DFT results

Compound & Space group & Functional & Result & measured \\
\hline
SnICl & Pnma & r2SCAN+rVV10 & ρ 5.12 g/cm³; E$_{compound}$ − E$_{competing}$ phases 21 meV atom⁻¹; cohesive energy of the solid 2.94 eV atom⁻¹ & - \\
RbCd3PdO5 & P2/m & r2SCAN meta-GGA & ρ 7.39 g/cm³; E$_{compound}$ − E$_{competing}$ phases 104 meV atom⁻¹; cohesive energy of the solid 3.27 eV atom⁻¹; D(E$_F$) 0.00 per eV per atom & - \\
Cs$_3$LuCl$_6$ & I4/m & r2SCAN+rVV10 & ρ 3.58 g/cm³; E$_{compound}$ − E$_{competing}$ phases 42 meV atom⁻¹; cohesive energy of the solid 3.98 eV atom⁻¹ & - \\
filled skutterudite LaFe$_4$P$_{12}$ & - & r2SCAN meta-GGA & ρ 5.13 g/cm³; E$_{compound}$ − E$_{competing}$ phases -3 meV atom⁻¹; cohesive energy of the solid 4.28 eV atom⁻¹; D(E$_F$) 0.41 per eV per atom & density = 5.08 g/cm³ (X-ray density, X-ray diffraction) \\
NbNBr & Pmmn & r2SCAN meta-GGA & ρ 5.08 g/cm³; E$_{compound}$ − E$_{competing}$ phases 10 meV atom⁻¹; cohesive energy of the solid 5.34 eV atom⁻¹; D(E$_F$) 0.24 per eV per atom & - \\
Li$_3$RuO$_4$ & I-43m & r2SCAN meta-GGA & ρ 4.36 g/cm³; E$_{compound}$ − E$_{competing}$ phases 12 meV atom⁻¹; cohesive energy of the solid 4.60 eV atom⁻¹ & - \\
K$_2$BiIO$_6$ & R-3 & DFT (PBE) & ρ 5.56 g/cm³; cohesive energy of the solid 3.45 eV atom⁻¹ & - \\
K2FeO3 & Cmcm & r2SCAN+U & ρ 3.30 g/cm³; E$_{compound}$ − E$_{competing}$ phases 20 meV atom⁻¹ & - \\